Computed values

O12 Se3 Te1 in P-1 was studied in PBE+D3(BJ) (remark: doubtful: it includes the strain energy of another functional's geometry), where its mixing energy relative to TeO3 and SeO3 in the Pnma structure equals 9.764 meV/atom.